First-principles data

[r²SCAN] Lu₂Ge₂O₇ in C2/m, fixed Lu₂Si₂O₇ cell: min. optical phonon freq. at Γ (imag. as negative) = -70.02 cm-1, mean high-frequency relative permittivity = 3.369, n_avg (long-wavelength limit, mean over directions) = 1.835
[r²SCAN] In₂Ga₅AlP₈ in P3m1: min. optical phonon freq. at Γ (imag. as negative) = 35.46 cm-1, directionally averaged lattice thermal conductivity κ_L at room temperature = 32.21 W/(m·K), κ_L perpendicular to c at room temperature = 38.21 W/(m·K), κ_L,c(300 K) = 20.22 W/(m·K), isotopically pure lattice thermal conductivity κ_pure at room temperature, averaged over x, y and z = 33.16 W/(m·K)